Crystal & Space group & Case & Method & Remark & Energy barrier to diffusion parallel to the (010) plane uncorrected for zero-point vibrations [eV] & Energy barrier to diffusion parallel to the (010) plane with zero-point vibrational energy from r2SCAN [eV] \\
\hline
orthorhombic TiSi2 (titanium disilicide) & Cmcm, #63 & iodine diffusing interstitially, stable configuration: substitutional I on the Si sublattice plus the ejected Si atom & r2SCAN+rVV10 on rescaled r2SCAN geometries & not checked against measurements; the lowest interstitial has a host atom off its site, which may take a high barrier to reach; the small cell strains the interstitial, raising its energy; the small cell strains the saddle, raising its energy; a lower path may have been missed; reaching this path from the most stable site may cost more & 2.39 & 2.38 \\